PET-OMat-S (machine-learned potential) predicts that cubic ordered Na0.75Li0.25Cl [Pm-3m] (remark: doubtful: the cell and its end members may not have kept one structure) has an energy of mixing ΔE_mix (reference states: NaCl and LiCl, both in space group Fm-3m) of 25.20 meV atom⁻¹.